First-principles data

Within r²SCAN with HSE06 band edges, Li on Ca's site in BaCa2Si3O9 (P-1) (site 2i at 0.27 0.22 0.49) (remark: further charges may be stable) is found to have an emission width at 300 K (electron capture at charge 0) of 0.81 eV.
Within r²SCAN, the (100) face of Au₂ZrAl (Fm3̄m) (ZrAl-terminated, with 2 Au beneath and, on the other side, terminated by 2 Au, with ZrAl beneath) is found to have a mean surface energy of 1.61 J/m² and a mean tensile surface stress averaged over directions of 1.9 N/m.